Simulation summary

When reacted SiMe2(NMe2)2 (split into C4H12NSi (on Hf and O) and C2H6N (on Hf)) on clean m-HfO2(-111) (at a coverage of 0.76/nm²) is calculated with r²SCAN on r²SCAN+rVV10 geometries (remark: other products may be lower), the adsorbate-induced vacuum level shift relative to the adsorbate-free surface is -0.97 eV. We ran r²SCAN on r²SCAN+rVV10 geometries on the adsorbed product of the step O-Hf(MeCp)2(OMe)* + H2O → O-Hf(MeCp)(OH)(OMe)* + MeCpH (earlier: Hf(MeCp)2Me(OMe) binds at O-H and loses Me as CH4) on OH-terminated α-cristobalite SiO2(101) bearing 4.9 single Si–OH groups per square nanometer (at a coverage of 0.61/nm²) (remark: the product may have lower forms) and found that its adsorbate-induced vacuum level shift relative to the adsorbate-free surface is -0.66 eV. When reacted SiHCl3 (split into Cl2FHSi (with F from the slab, with no bond to the surface) and Cl (on Si)) on F-covered Si(100)-p(2×1) with all dimers doubly occupied (one F per dimer Si) (at a coverage of 0.85/nm²) is calculated with r²SCAN on r²SCAN+rVV10 geometries (remark: other products may be lower), the adsorbate-induced vacuum level shift relative to the adsorbate-free surface is -0.18 eV. We ran r²SCAN on r²SCAN+rVV10 geometries on the adsorbed product of the step O-AlMe(OiPr)* + H2O → O-Al(OH)(OiPr)* + CH4 (earlier: AlMe2(OiPr) monomer binds at O-H and loses Me as CH4) on (0001)-oriented α-Al2O3 with its surface hydroxylated to 15.3 bridging OH per nm² (at a coverage of 0.73/nm²) (remark: the product may have lower forms) and found that its adsorbate-induced vacuum level shift relative to the adsorbate-free surface is 0.43 eV. We ran r²SCAN on r²SCAN+rVV10 geometries on the adsorbed product of the step N-H* + WCl5 → N-WCl4* + HCl on (0001) surface of β-Si3N4 with NH2 and NH coverages of 6.0 and 6.0 nm⁻² (at a coverage of 0.67/nm²) (remark: the product may have lower forms) and found that its adsorbate-induced vacuum level shift relative to the adsorbate-free surface is 1.98 eV.